Computed values

BaZnO2 (P3121)
functional: DFT-r2SCAN
hole effective mass in the heaviest direction: 4.40 m_0
splitting between the top two valence bands at the VBM: 0.08 eV
minimum energy separation to the next conduction band for states near the CBM: 1.45 eV
closest approach in energy of the top valence band to the next lower band around the VBM: 0.00 eV

RhScTe (F-43m)
functional: DFT-r2SCAN
hole effective mass in the heaviest direction: 0.31 m_0
valence-band DOS effective mass: 0.96 m_0
splitting between the top two valence bands at the VBM: 0.00 eV
closest approach in energy of the top valence band to the next lower band around the VBM: 0.00 eV
complexity factor Nv*K* for electrons: 4.9

vacancy-ordered double perovskite cesium hexaiodostannate
functional: r2SCAN+rVV10
hole effective mass in the heaviest direction: 1.16 m_0
splitting between the top two valence bands at the VBM: 0.00 eV
minimum energy separation to the next conduction band for states near the CBM: 4.03 eV
closest approach in energy of the top valence band to the next lower band around the VBM: 0.00 eV
absolute CBM offset between spin channels: 0.00 eV
splitting between the spin-up and spin-down valence band maxima: 0.00 eV

ZnSiSbAs (Cc)
functional: r2SCAN+rVV10
hole effective mass in the heaviest direction: 0.49 m_0
splitting between the top two valence bands at the VBM: 0.16 eV
minimum energy separation to the next conduction band for states near the CBM: 0.00 eV
closest approach in energy of the top valence band to the next lower band around the VBM: 0.09 eV
absolute CBM offset between spin channels: 0.00 eV
splitting between the spin-up and spin-down valence band maxima: 0.00 eV